compound & symmetry & case & functional & remark & top zone-centre optical mode [1/cm] \\
\hline
orthorhombic TaNbSi & #69 & - & DFT (r2SCAN) & without LO-TO splitting & 427 \\
tetragonal Ti$_2$Hg & #139 & - & DFT (r2SCAN) & without LO-TO splitting & 262 \\
tetragonal Fe$_2$Co & #139 & - & DFT (PBEsol) & without LO-TO splitting & 321 \\
monoclinic Ag$_2$HgSnSTe$_3$ & #8 & - & PET-OMat-S (machine-learned potential) & without LO-TO splitting & 277 \\
rhombohedral ordered MgIn$_{0.5}$Ga$_{1.5}$O$_4$ & #166 & - & DFT (PBEsol) & without LO-TO splitting & 650 \\
rhombohedral WAl$_5$ & #155 & +2.4% uniaxial strain parallel to [1$\bar{1}$00] & DFT (PBEsol) & without LO-TO splitting & 404 \\
tetragonal LaAg$_2$Al$_2$ & #139 & - & DFT (r2SCAN) & without LO-TO splitting & 336 \\
monoclinic RbAgSeTe$_2$ & #15 & - & DFT (r2SCAN) & without LO-TO splitting & 165 \\